DFT results

| Compound | Symmetry | System | Functional | Remark | Result |
|---|---|---|---|---|---|
| β-silicon nitride | P6₃/m | substitutional Pd on the Si site (Pd_Si), charge -1, spin 3/2, about Cs symmetry, nucleus: N with 3 Si at 1.72 to 1.73 Å, 4.49 Å from the atom with the most spin | HSE06 hybrid DFT | the ground state is unsure | isotropic hyperfine parameter A_iso of ¹⁴N 1.63 MHz; nitrogen-14 anisotropic hyperfine parameter (A∥ − a)/2 0.46 MHz; ¹⁴N quadrupole coupling constant e²qQ/h -2.25 MHz; quadrupolar asymmetry parameter ηQ 0.20; integrated spin magnetization in the atom's Voronoi volume 0.024 electrons; s-projected spin magnetization within the atom's PAW sphere 0.002 electrons |
| indium zinc oxide (amorphous, 1 In per 3 Zn) | - | O atom (bonded to 1 In and 2 Zn; 1.56 Å from the defect) at interstitial H (charge +1; as a hydroxyl; nearest metals Zn at 2.3 Å, Zn at 2.4 Å, In at 2.6 Å, In at 2.8 Å and In at 2.9 Å) | HSE06 on r2SCAN geometries | such values missed their lab check; a learned potential made the glass | ¹⁷O quadrupole coupling constant (C_Q) -3.28 MHz |
| low-cristobalite SiO₂(101) (single-silanol coverage: 4.9 nm⁻²) | - | band of the C-C stretch of CH bonded to two C and Ru (mixed with the bend of CH bonded to two C and Ru; scissor of CH2 bonded to C and Ru; one mode per cell) at the reacting site after the step O-H* + Ru(EtCp)(dmpd) → O-Ru(dmpd)* + EtCpH (dmpd = 2,4-dimethylpentadienyl), 1.6 nm² surface cell | DFT (PBEsol) | such values missed their lab check in r2SCAN+rVV10; the product may have lower forms | harmonic normal-mode frequency 1482 cm-1 |
| adsorption system of MoCl₅ on hydroxylated HfO₂(001) (monoclinic phase), 7.6 bridging OH nm^-2 | - | coverage 0.95 per nm², reacted: split into MoCl4 (on Hf and O) and Cl (on Hf), 1 Mo-Cl bond opened | RPBE-D3//r2SCAN+rVV10 | not checked against measurements; other products may be lower | adsorption energy of the reacted state relative to the gas-phase molecule (negative if exothermic) -1.72 eV |
| gaseous MgCp2(OH2) | - | name: aquabis(cyclopentadienyl)magnesium | ωB97M-V//ωB97X-D3(BJ) | more diffuse functions might bind the anion more | hydrogen 1s content of the orbital containing the added electron in the rearranged negative ion 15 %; magnesium 3s content of the orbital containing the added electron in the rearranged negative ion 7 %; excess-electron MO character beyond the occupied free-atom AO shells in the rearranged anion 71 %; spatial extent (rms radius) of the excess-electron orbital in the anion at its rearranged geometry 4.1 Å |
| V_O with added Cl near the a-HfO₂/a-SiO₂ interface | - | in the amorphous HfO₂, 5.5 Å away from interface 1 | HSE06 hybrid DFT | one site in one model | integrated spin density in charge state +1 0.00 μ_B; d_min of the Cl atom (bond to Hf, q = +1) 2.525 Å; IAO charge of the Cl atom, charge state +1 -0.17 e |
| SnSSe-on-SnS₂ bilayer, AbC CbA stacked, with the SnSSe layer ordered Se-Sn-S upward | - | anion positions in capital letters, lowest plane first, strained to remove the lattice mismatch | optB86b-vdW | not checked against measurements | Δφ (electrostatic potential in vacuum, above minus below) -354.9 mV |
| aluminum nitride (AlN) | - | Ga–Hf complex (Ga_Al–Hf_Al), charge 0, spin 1/2, about C1 symmetry, nucleus: Al with 4 N at 1.87 to 1.90 Å, 5.34 Å from the atom with the most spin | HSE06 hybrid DFT | the isotropic part lacks core polarization | smallest-magnitude principal component of A(²⁷Al) 23.0 MHz; aluminum-27 A-tensor principal value ranked second by magnitude 23.1 MHz; aluminum-27 A-tensor principal value with the largest magnitude 26.6 MHz |
| monoclinic ZrO2 | P21/c | C on O's site next to Ge on Zr's site, charge -1, spin 1/2, on the O site with 4 Zr at a mean 2.21 Å, about C1 symmetry, nucleus: Zr with 6 O at 2.07 to 2.29 Å and 1 C at 2.50 Å, 2.5 Å from the atom with the most spin | PBEsol on HSE06 geometries | this charge is never the stable one; the isotropic part is numerically unsure by about 3 MHz; the isotropic part lacks core polarization | a_iso(⁹¹Zr) -7.20 MHz |
| Ta2C | P-3m1 | La migration by the vacancy mechanism, on Ta's site, paired with a vacancy of Ta | optB86b-vdW on r2SCAN geometries | not checked against measurements | Eb(solute–vacancy), with Eb > 0 for attraction 2.74 eV |
| reaction MoH2Cp2* → MoHCp2* + H* on Si-terminated tetragonal MoSi2(112) precovered with 3.0 (Cp) per nm² | - | supercell area of 1.65 nm² | harmonic transition-state theory on r2SCAN+rVV10//rev-vdW-DF2 | the same calculation in rev-vdW-DF2 missed its lab check on clean surfaces' barriers; the search may have missed a lower arrangement of the layer; any barrier to entering the layer is left out; may be too fast, as any rise to the separated fragments isn't counted | log10 of the unblocked reaction probability per gas-surface encounter at 300 °C (no blocking by the layer) -2.5 |
| a-In-Ga-Mg-O (In:Ga:Mg = 1:1:1) containing an H_i defect | - | structure 4, 154 atoms per cell | HISS + transition-state theory with r2SCAN prefactors | a learned potential made the glass; the activation energy is too high, to judge by measurements on In-Ga-Zn oxides | log10 of the defect diffusion coefficient in cm²/s for charge state +1 at 100 °C -20.5; log10 of the defect diffusion coefficient in cm²/s for charge state +1 at 200 °C -16.3; log10 of the defect diffusion coefficient in cm²/s for charge state +1 at 300 °C -13.6; log10 of the defect diffusion coefficient in cm²/s for charge state +1 at 400 °C -11.6 |
| hexagonal titanium diboride (TiB₂) | P6/mmm | substitutional Cd on the B site (Cd_B), chemical potentials bounded by the elemental phases or spontaneous vacancy formation, competing compounds not considered | optB86b-vdW on r2SCAN geometries | not checked against measurements; may not be converged with the cell's size | heat of solution of bulk cadmium at the Ti-rich limit 6.51 eV; heat of solution of bulk cadmium at the B-rich limit 8.15 eV |
| ZnO | P63mc | Hg on Zn's site at the threading screw (c-type) dislocation, Burgers vector [0001], line along [0001], lowest core structure found, one defect per 10.4 Å of line | r2SCAN meta-GGA | - | distance between mercury and its closest atom in the bulk, charge 0 2.23 Å; Löwdin partial charge of Hg in the bulk for the 0 charge state 1.27 e; bulk defect relaxation volume (q = 0) 9.3 Å3 |
| bare tetragonal SrTiO3(001), SrO-ended | - | ordered monolayer of the sulfonic acid C12H26O3S (R-SO3H → RSO3* + H*, R = dodecyl, H* on a surface anion), coverage 3.3 molecules nm⁻², 1 per surface cell | rev-vdW-DF2 | not checked against measurements | energy of reaction per attached molecule starting from the unfunctionalised substrate and the gas (negative if downhill) -3.70 eV; monolayer formation energy per unit area from the uncoated surface and the gas (negative if favourable) -12.2 eV/nm² |
| abstraction reaction AlH(CH₃)₂ + Br → Al(CH₃)₂ + HBr in the gas phase | - | - | collision-limit rate theory on PW6B95-D3(BJ)//ωB97X-D3(BJ) | no saddle was found, and the real rate may be far lower; the pair may be trapped as a complex | common logarithm of an upper bound on the second-order rate coefficient in cm³ molecule⁻¹ s⁻¹ at 100 °C in the infinite-pressure limit -9.4; common logarithm of an upper bound on the second-order rate coefficient in cm³ molecule⁻¹ s⁻¹ at 200 °C in the infinite-pressure limit -9.4; common logarithm of an upper bound on the second-order rate coefficient in cm³ molecule⁻¹ s⁻¹ at 300 °C in the infinite-pressure limit -9.3; common logarithm of an upper bound on the second-order rate coefficient in cm³ molecule⁻¹ s⁻¹ at 400 °C in the infinite-pressure limit -9.3 |